formula	symmetry	system	method	remark	result
LaAlTe	Cmcm	-	r²SCAN+rVV10	-	net spin moment 0.00 μB/atom
orthorhombic Ag5BiCs12CuSe4Ta5Te20	F222	-	r²SCAN+rVV10	-	net spin moment 0.00 μB/atom
cubic O7Pm2Ti2 (110) surface	Fd-3m	-	r²SCAN	-	surface energy σ 0.99 J m-2
trigonal Al17AsAu18S36	P-3m1	-	B3LYP	-	theoretical band-gap energy 2.75 eV
hexagonal AsS6Ta3 (0001) surface	P6322	-	r²SCAN+rVV10	-	ionization energy 4.38 eV
triclinic CuO4Se	P-1	-	r²SCAN	-	volumetric mass density 4.10 g/cm^3; energy above the lowest-energy combination of other phases 18 meV/atom; cohesive energy 3.64 eV atom⁻¹
LiCu3	P63/mmc	-	r²SCAN	-	cell volume per atom 11.6 Å3/atom
monoclinic Ge2O9Ta2 (010) surface	C2/c	-	r²SCAN	-	surface energy σ 1.02 J m-2
monoclinic B2CdIr5MgNi	P2/m	-	r²SCAN	−1.51 eV and −1.24 eV on other faces	r2SCAN E_ad(NH3) -1.55 eV
orthorhombic Ba2GePdSi2	Fmmm	-	r²SCAN+rVV10	-	bulk elastic modulus 62 GPa
monoclinic GaO6PaSr2	P21/c	non-spin-polarized	r²SCAN	-	theoretical min. direct gap 3.63 eV
tetragonal Cu3NiTe4	I-42m	-	r²SCAN+rVV10	-	cell volume per atom 24.0 Å3/atom
trigonal Dy2IO2	P-3m1	-	r²SCAN+rVV10	-	volumetric mass density 8.21 g/cm^3; energy above the lowest-energy combination of other phases 165 meV/atom; DOS at the Fermi level 0.30 per eV per atom
rhombohedral Pt12Sn3Ta (0001) surface	R-3m	-	the study of adsorption in HSE06+D4 (starting from r²SCAN's structures)	-	adsorption energy ΔE_H calculated with HSE06+D4 -1.00 eV; adsorption energy ΔE_S calculated with HSE06+D4 -1.56 eV; ΔE_H* − ΔE_S* at the HSE06-D4 level 0.56 eV
YNi3Ga9	R32	-	r²SCAN+U	-	net spin moment 0.00 μB/atom
tetragonal Cs3F13K2Mg4	I4/mmm	-	HSE06	-	theoretical band-gap energy 8.66 eV